Computed values

When manganese tetraboride (No. 58) (+3% biaxial strain in the (100) plane, other dimensions held) is calculated with DFT-PBEsol, the average nearest-neighbor distance is 1.812 Å, the shortest B–neighbor distance in the first coordination shell is 1.753 Å and the longest B bond length in the first coordination shell is 2.180 Å.
We ran DFT-PBEsol on Ca$_5$In (No. 12) and found that its frequency of the lowest Γ-point optical mode (negative values denote imaginary frequencies) is 44.69 cm-1.
We ran DFT-PBEsol on NiCo6Ag (P4/mmm) (at 9 GPa) and found that its electronic density of states near the Fermi level (within about 0.2 eV) is 1.122 states/eV per atom, its spin polarization P close to the Fermi level is -73.88 % and its max. atomic spin moment m$_s$ is 1.677 μ_B.
We ran DFT-r2SCAN on Sc$_2$MnCuC (No. 123) (remark: not the ground state; doubtful; without LO-TO splitting) and found that its highest-frequency Γ mode without LO–TO splitting is 673 cm-1.